Simulation summary

DFT-PBEsol run on MgHfO3 in P4mm finished: mean electron effective mass = 0.40 electron masses
DFT-PBEsol run on Sc2SeTe2, sheet, +2.4% uniaxial strain in its plane, at right angles to a shortest lattice vector, other dimensions held (remark: doubtful) finished: mean electron effective mass = 0.52 electron masses
DFT (r2SCAN) run on CdSnMgO3 in P4mm, at 6 GPa (remark: doubtful) finished: mean electron effective mass = 0.38 electron masses
DFT (LDA) run on GeZr₂O₆ in C222 finished: mean electron effective mass = 0.68 electron masses
PBE+D3(BJ) run on HfSnS₂Se₂ in P3m1 finished: mean electron effective mass = 0.49 electron masses
DFT-PBEsol run on ZnTe in P6₃mc, +1.5% uniaxial strain along [11-20] finished: mean electron effective mass = 0.09 electron masses [experiment: unstrained ZnTe (F-43m): electron mass 0.12 m_e (average weighted mass)]
DFT-PBE run on cubic CsPbBr₃ in Pm-3m, +0.75% biaxial strain in the (001) plane finished: mean electron effective mass = 0.23 electron masses
DFT-PBEsol run on Mg₂HfSnO₆ in P4/mmm finished: mean electron effective mass = 0.25 electron masses
DFT-PBE run on Ga₃Al₃AsP₅ in P1, at 1 GPa finished: mean electron effective mass = 0.45 electron masses
DFT-PBEsol run on YLu₂ScO₆ in R3, +1% biaxial strain in the (11-20) plane finished: mean electron effective mass = 0.50 electron masses
DFT (LDA) run on SiO2 in P6222, at 5 GPa finished: mean electron effective mass = 0.60 electron masses [experiment: SiO2 (amorphous): electron mass 0.5 m_e (film, tunnelling effective mass, thermally grown thin oxide, Fowler-Nordheim tunnelling)]
DFT (r2SCAN) run on ordered Ga₀.₅Al₀.₅N in P3m1, +3% biaxial strain in the (0001) plane, other dimensions held finished: mean electron effective mass = 0.23 electron masses
DFT-PBEsol run on BiSb3Se2Te4 in Cm, +1.6% biaxial strain in the (001) plane, other dimensions held (remark: doubtful: the gap is so narrow that the bands may be inverted) finished: mean electron effective mass = 0.20 electron masses
DFT-PBE run on SnMgSeTe in P3m1, on the lattice of PbMgSeTe finished: mean electron effective mass = 0.38 electron masses
optB88-vdW run on ordered Sn₀.₅Ge₀.₅C in Cm, +1% biaxial strain in the (001) plane finished: mean electron effective mass = 0.18 electron masses
GFN1-xTB (tight binding) run on ordered W₀.₇₅Mo₀.₂₅S₁.₂₅Se₀.₇₅ in Pm, at 6 GPa (remark: doubtful) finished: mean electron effective mass = 0.71 electron masses
GLLB-SC run on zinc-blende AlAs finished: mean electron effective mass = 0.32 electron masses [experiment: electron mass 0.71 m_e (density-of-states, X minimum)]
DFT-PBEsol run on H₂CdGeO₄ in Pm finished: mean electron effective mass = 0.25 electron masses
r²SCAN+rVV10 run on Pb₇Bi₄Se₁₃ in C2/m, +1% uniaxial strain along [100] finished: mean electron effective mass = 0.16 electron masses
DFT-PBE run on K₆ZnSe₄ in P6₃mc, at 0.5 GPa finished: mean electron effective mass = 0.28 electron masses
DFT-PBE run on ordered GeS₀.₅Se₀.₅, isolated sheet, -1.2% biaxial strain in its plane (remark: doubtful) finished: mean electron effective mass = 0.27 electron masses
DFT-PBEsol run on La₂ScAlO₆ in I4/m, +2% uniaxial strain along [100] finished: mean electron effective mass = 0.69 electron masses
LAK run on Sb₂AlFeO₆ in Pmm2 (remark: not the ground state; doubtful) finished: mean electron effective mass = 2.48 electron masses
DFT-PBEsol run on spinel MgGa₂O₄, -3% biaxial strain in the (001) plane, other dimensions held finished: mean electron effective mass = 0.30 electron masses
r²SCAN+rVV10 run on ordered Sn₀.₅Ge₀.₅S in P4mm finished: mean electron effective mass = 0.30 electron masses
optB88-vdW run on α-LiH₂N finished: mean electron effective mass = 0.58 electron masses
AM05 run on cubic PbTiO₃ in Pm-3m (remark: doubtful) finished: mean electron effective mass = 0.65 electron masses
DFT-PBE run on La₅ScO₉ in R3 finished: mean electron effective mass = 1.21 electron masses
GFN1-xTB (tight binding) run on TiGeSi4N8 in Pm (remark: doubtful) finished: mean electron effective mass = 4.32 electron masses
DFT-PBE run on GaAlB2N4 in P3m1 finished: mean electron effective mass = 0.73 electron masses
PBE+D3(BJ) run on CuGaSTe in I2₁2₁2₁, -2.4% biaxial strain in the (010) plane, other dimensions held finished: mean electron effective mass = 0.08 electron masses
DFT-PBE run on Sb₂Se₃, isolated sheet finished: mean electron effective mass = 0.14 electron masses